Computed values

- bare RuO2(110) surface, ordered monolayer of the thiol C4H10S (R-SH → RS* + H*, R = butyl, H* on a surface anion), molecules packed at 3.4 per nm², 2 to a cell: BEEF-vdW on rev-vdW-DF2 geometries (remark: not checked against measurements; r2SCAN+rVV10's magnetism here may be an artefact) work function of the bare surface 5.78 eV
- bare Ir(111) substrate, ordered monolayer of the amine C18H39N (R-NH2 → RNH2*, R = octadecyl), molecules packed at 4.49 per nm², 2 to a cell: rev-vdW-DF2 (remark: not checked against measurements) work function of the bare surface 5.79 eV
- bare Al(111) substrate, ordered monolayer of the alkyne C8H6 (R-C≡CH → RCC* + ½ H2, R = phenyl), molecules packed at 4.84 per nm², 2 to a cell: optB88-vdW on rev-vdW-DF2 geometries (remark: not checked against measurements; noisy by about 0.05 eV) work function of the bare surface 4.21 eV
- bare Cu(110) substrate, ordered monolayer of the carboxylic acid C7H6O2 (R-COOH → RCOO* + ½ H2, R = phenyl), molecules packed at 3.19 per nm², 2 to a cell: r2SCAN+rVV10 on rev-vdW-DF2 geometries (remark: not checked against measurements) work function of the bare surface 4.56 eV